Computed values

- 15R-ZnS [R3m], temperature: 500: Boltzmann equation in the hybrid HSE06 HSE06-BTE ⟨κ<sub>l</sub>⟩ at 500 K 15.23 W/mK, lattice thermal conductivity along the least conductive direction at 500 K (BTE, HSE06) 15.04 W/mK, lattice thermal conductivity anisotropy ratio κ<sub>max</sub>/κ<sub>min</sub> at 500 K (BTE, HSE06) 1.02, average phonon linewidth-to-frequency ratio at 500 K from the Boltzmann transport equation with HSE06 3.45 %, off-diagonal share of the lattice thermal conductivity at 500 K in an HSE06 BTE calculation 1.58 %